Computed values

NbMoCr<sub>2</sub>C<sub>2</sub> (niobium molybdenum chromium carbide) [Pm] by r2SCAN => average nearest-neighbor distance at the 3-coordinate Nb site 2.145 angstrom